{"compound": "Mg₃Zn₃Se₄Te₂", "space_group": "P3m1, #156", "system": "As-for-Te substitution (site 1 of 2), site fraction 1/6", "method": "r²SCAN", "remark": "doubtful: the moment doesn't fit the electron count, so bands are partly filled on this k-mesh", "M_tot per cell [μ_B]": 0.555, "maximum atom-resolved spin moment [μ_B]": 0.079}
{"compound": "NbGaF₆", "space_group": "P312, #149", "system": "neutral Ga interstitial, 24-site supercell", "method": "GGA-PBEsol", "M_tot per cell [μ_B]": 1}